{"formula": "gaseous Ru(allyl)Br(CO)3", "case": "name: (allyl)bromotricarbonylruthenium", "xc": "ωB97M-V//ωB97X-D3(BJ)", "Ru 4d character of the excess-electron orbital in the rearranged anion [%]": 40, "C 2p character of the excess-electron orbital in the rearranged anion [%]": 25, "C 2s character of the excess-electron orbital in the rearranged anion [%]": 12, "O 2p character of the excess-electron orbital in the rearranged anion [%]": 8, "Br 4p character of the excess-electron orbital in the rearranged anion [%]": 7, "contribution from outside the free atoms' occupied shells to the added electron's orbital in the rearranged anion [%]": 7}
{"formula": "gaseous Ru(chd)(CO)3", "case": "name: tricarbonyl(1,3-cyclohexadiene)ruthenium", "xc": "ωB97M-V//ωB97X-D3(BJ)", "Ru 4d character of the excess-electron orbital in the rearranged anion [%]": 39, "C 2p character of the excess-electron orbital in the rearranged anion [%]": 28, "C 2s character of the excess-electron orbital in the rearranged anion [%]": 13, "O 2p character of the excess-electron orbital in the rearranged anion [%]": 9, "contribution from outside the free atoms' occupied shells to the added electron's orbital in the rearranged anion [%]": 8, "excess-electron orbital RMS radius, rearranged anion [Å]": 2.0}
{"formula": "gaseous Ru(cod)(CO)3", "case": "name: tricarbonyl(1,5-cyclooctadiene)ruthenium", "xc": "ωB97M-V//ωB97X-D3(BJ)", "Ru 4d character of the excess-electron orbital in the rearranged anion [%]": 39, "C 2p character of the excess-electron orbital in the rearranged anion [%]": 29, "C 2s character of the excess-electron orbital in the rearranged anion [%]": 13, "O 2p character of the excess-electron orbital in the rearranged anion [%]": 9, "contribution from outside the free atoms' occupied shells to the added electron's orbital in the rearranged anion [%]": 8, "excess-electron orbital RMS radius, rearranged anion [Å]": 2.0}